Calculated properties

Crystal; Space group; System; Theory; Result
VNi₆Ge₆; P6/mmm; in the HfNi₆Ge₆ lattice; MACE-MPA-0 (machine-learned potential); "Voigt–Reuss–Hill shear modulus 49.26 GPa; VRH Young's modulus 129.7 GPa; elastic modulus C11 171.9 GPa; elastic modulus C12 78.91 GPa; elastic modulus C13 78.89 GPa; elastic modulus C33 263.1 GPa"
NbW₃Ni₄Ge₄; Pm; -; HSE06 hybrid DFT; calculated electronic band gap 0.00 eV